Simulation summary

formula & case & method & remark & IR band strength gained per cell, quoted for a single line with the same peak height [km/mol] \\
\hline
clean Si(111)-2×2 with adatoms & gain peak (mostly the Si-H stretch of SiH bonded to four Si) in the infrared difference spectrum (after less before, reacting groups only, field normal to the surface, 20 cm-1 line width) of the step SiH3CH3(g) → SiH2CH3* + H* (at an adatom and the nearest rest atom (bare Si and bare Si)), cell area 1.5 nm² & r2SCAN+rVV10 & not checked against measurements; this method's intensities are noisy on Si and Ge, and weak ones by twofold or more; the product may have lower forms & 51 \\